Calculated properties

Q: What does r2SCAN give for the rhombohedral InN₃OSn₂(01-12) surface (space group R-3m) (remark: may be polar)?
A: The γ_surf is 1.65 J/m².